GaN (P63mc) with B on 2.78% of the Ga sites (1.2×10²¹ cm⁻³) (periodic array of neutral dopants, at the undoped r2SCAN lattice, site symmetry 3m) was studied in DFT (r2SCAN) (remark: not checked against measurements), where its mean radius R_1 of the first coordination shell of B equals 1.675 angstrom, its minimum nearest-neighbour distance of B equals 1.662 angstrom, its max. B NN distance equals 1.679 angstrom, its distance of B from the ideal lattice position equals 0.01 angstrom and its average bond length of the replaced host atom before doping equals 1.948 angstrom.